Computed values

gas-phase dissociation SeMe(NHtBu) → SeMe + NHtBu by B2GP-PLYP-D3(BJ)//ωB97X-D3(BJ) (remark: not checked against measurements) -> BDE(0 K) 2.27 eV
MgO, F substituting for O neighboring Ga substituting for Mg (F_O–Ga_Mg), charge 0, atom: Ga with 5 O at 2.10 to 2.29 Å and 1 F at 2.55 Å, part of the defect by r2SCAN ΔSCF (remark: such values missed their lab check, which had only other elements) -> Ga 2p core-level shift with respect to Ga_Mg in the +1 charge state -1.98 eV, initial-state contribution to the Ga 2p core-level shift relative to substitutional Ga on the Mg site in charge state +1 -1.53 eV, final-state contribution to the Ga 2p core-level shift relative to Ga on the Mg site in charge state +1 -0.45 eV
Ge, Cr interstitial (Cr_i), q = +1, 2S = 5, no scattering by free electrons or holes by PBEsol (partly with r2SCAN force constants) + T-matrix and Boltzmann transport (remark: the same calculation in r2SCAN missed its lab check on dopants that give free carriers; leaves out scattering by the defect's spin or reorientation; the host's gap nearly or wholly closes in this functional; rough, as an atom is too loosely held to be harmonic; sensitive to a small gap between the defect's levels) -> lattice thermal conductivity κL (300 K, 1e17 defects/cm³) 49.7 W/m-K, phonon heat conductivity for 1 × 10¹⁸ defects per cubic centimetre at 300 K 48.3 W/m-K, lattice thermal conductivity (LTC) with 1 × 10^19 defects/cm^3 at T = 300 K 42.3 W/m-K, lattice thermal conductivity at 300 K for a defect concentration of 1 × 10²⁰ cm⁻³ 26.9 W/m-K, κph (T = 300 K, n_def = 1 × 10²¹ cm⁻³) 10.7 W/m-K
gaseous Sn(dmamp)2, name: bis(1-dimethylamino-2-methyl-2-propoxo)tin by binary-encounter-Bethe (BEB) theory on Hartree-Fock orbitals with an ωB97M-V threshold (remark: this method missed its lab check) -> maximum total electron-impact ionization cross section 42.0 Å²
clean m-HfO2(-111), one impact of a neutral 50 eV Ne atom, impacting along the normal, with in-plane distances of 0.80 Å from O (1.2 Å below the surface top) and 1.59 Å from Hf (1.2 Å below the surface top), at 0 K by r2SCAN (remark: not checked against measurements; one trajectory, not a mean) -> ΔE_lasting = E(relaxed slab with Ne) + E(whatever left it, at rest) − E(untouched slab) − E(free Ne) 3.77 eV
thermal (non-plasma) ALD of Ni on Ni(111), a NiCp(NO) half-cycle followed by a HCOOH half-cycle, doses: 10 Pa for 2 s then 100 Pa for 10 s, with 5 s purges by a mean-field microkinetic model on optB88-vdW//rev-vdW-DF2 (worse than guessing on published processes) (remark: this model missed its lab check; the model has no sink for the precursor's carbon, so any that stays limits growth; no sign that the precursor is stable) -> atomic layer deposition window, upper temperature (scanned 50–400 °C) 400 °C
alpha-Al2O3 in R-3c, Ga on Al's site next to interstitial O, charge -1, spin 1/2, about C1 symmetry, nucleus: Al with 6 O at 1.84 to 2.04 Å, 2.73 Å from the atom with the most spin by PBEsol on HSE06 geometries (remark: this charge is never the stable one) -> ²⁷Al CQ -7.30 MHz, spin-up minus spin-down electron count in the atom's Voronoi cell -0.004 electrons
bilayer of GaSe-type GaInTe2 (Te-Ga-In-Te from the bottom) on GaSe-type GaInTe2 (Te-In-Ga-Te from the bottom) in AbbA CbbC stacking, stacking written from the bottom layer up, anion sites capitalized by HSE06 on r2SCAN+rVV10 geometries (remark: not checked against measurements) -> calculated energy gap 1.47 eV